DFT results

[RPBE//rev-vdW-DF2] COOH(ads) → COH(ads) + O(ads) on the Mo(321) surface (remark: not checked against measurements): ΔE of reaction with adsorbates at infinite separation = -0.97 eV
[rev-vdW-DF2] the reaction CH3CO* → CH3* + CO* on Ru(0001) precovered with 13.8 O per nm², 1.02 nm² cell (remark: not checked against measurements): ΔE of reaction with adsorbates at infinite separation = 0.45 eV
[rev-vdW-DF2] CCC* → C2* + C* step on the tetragonal MoSi2(112) surface with Si termination (remark: not checked against measurements; the surface itself rearranges): ΔE of reaction with adsorbates at infinite separation = 1.12 eV
[r²SCAN+rVV10] amorphous HfO2 with 6.7 OH per nm², reaction Ru(tmm)(CO)3 → Ru(tmm)(CO)2* + CO (Ru(tmm)(CO)3 = tricarbonyl(trimethylenemethane)ruthenium) at a full inhibitor layer of (dimethylamino)trimethylsilane (bound by SiMe3(NMe2) + H* → SiC3H9* + C2H7N; 2.5 per nm²), 1.19 nm² cell (remark: not checked against measurements; one patch of a glass that a learned potential made): ΔE_rxn (separated reactants → adsorbed products) = 1.69 eV